Computed values

[r2SCAN meta-GGA] low-density a-InGaZnO4 model with ρ = 5.53 g·cm⁻³, O atom (bonded to 1 In, 1 Ga and 1 Zn; 3.56 Å from the defect) at interstitial H (charge +1; as a hydroxyl; nearest metals Ga at 2.4 Å, Ga at 2.5 Å, In at 2.7 Å, Ga at 2.8 Å and In at 3.5 Å) (remark: not checked against measurements; a learned potential made the glass; without the cell's charged background, about 0.2 eV higher per unit of positive charge; with the core hole its sign may differ): O 1s XPS binding energy shift (initial-state approximation) referenced to the mean of all O sites in the defect-free film = 0.09 eV, initial-state O 1s core-level binding energy shift relative to the same atom in the defect-free structure = 0.13 eV